When SiI/t-WSi$_2$(112) (Si-terminated) is calculated with rev-vdW-DF2, the shortest Si(adsorbate)–Si(surface) bond length is 2.30 Å, the shortest adsorbate-to-substrate Si–W bond distance is 2.52 Å and the d_Si–I of the adsorbed species is 2.48 Å. We ran HSE06 ΔSCF on r2SCAN geometries on a Va$_{\mathrm{O}}$-La$_{\mathrm{Al}}$ pair in α-Al$_2$O$_3$ [R$\bar{3}$c, no. 167] (charge 0, atom: Al with 5 O at 1.83 to 2.03 Å, 1.9 Å from the defect) (remark: such values missed their lab check, which had only other elements) and found that its E$_B$(Al 2p) − E$_B$(Al 2p, perfect crystal) is -0.95 eV.